Formula, Symmetry, System, Theory, Result
LaGaO3, Imma, ε_biax = -1.6% in the (010) plane, PBEsol, strain energy per atom 6.458 meV per atom; mean in-plane normal stress in the tension-positive convention -5.288 GPa
FePtPdNi, Pmmm, ε_biax = +1.2% in the (010) plane, PET-OMat-S (machine-learned potential), strain energy per atom 2.604 meV per atom; mean in-plane normal stress in the tension-positive convention 2.507 GPa
SrPbZr2O6, Pmm2, [010] axis strained uniaxially by -1.2%, PBE, strain energy per atom 1.309 meV per atom; tension-positive uniaxial stress -2.207 GPa
ordered Ge0.25Si0.75, Fmm2, [001] axis strained uniaxially by -1%, Tersoff (force field), strain energy per atom 0.423 meV per atom; tension-positive uniaxial stress -0.615 GPa
Ga2TeSe, -, "sheet, +1% biaxial strain in its plane", MACE-MPA-0 (machine-learned potential), strain energy per atom 1.370 meV per atom; average in-plane stress (tensile positive) 0.626 N/m
PHF2, P212121, ε_biax = -1.5% in the (001) plane, rev-vdW-DF2, strain energy per atom 0.508 meV per atom; mean in-plane normal stress in the tension-positive convention -0.378 GPa
W2MoO9, Cmmm, ε_biax = -1% in the (010) plane, PBE, strain energy per atom 4.911 meV per atom; mean in-plane normal stress in the tension-positive convention -4.872 GPa
CuAu-ordered GaP0.5As0.5, -, [001] axis strained uniaxially by -0.5%, GFN1-xTB (tight binding), strain energy per atom 0.117 meV per atom; tension-positive uniaxial stress -0.312 GPa
NaLaTi2O6, I-42m, strained +4.5% in shear between [110] and [001], SevenNet-0 (machine-learned potential), strain energy per atom 3.001 meV per atom; shear stress τ 3.396 GPa
AlBN2, Pm, -1.2% biaxial strain in the (001) plane, rev-vdW-DF2, strain energy per atom 3.123 meV per atom; mean in-plane normal stress in the tension-positive convention -4.273 GPa
W2MoS6, Cm, +2.4% biaxial strain in the (001) plane, CHGNet 0.3.0+D3(BJ) (machine-learned potential), strain energy per atom 5.795 meV per atom; mean in-plane normal stress in the tension-positive convention 2.187 GPa
spinel ZnIn2O4, Fd-3m, "+2% strain along the [110] axis, no transverse cell relaxation", PBEsol, strain energy per atom 3.316 meV per atom; tension-positive uniaxial stress 4.533 GPa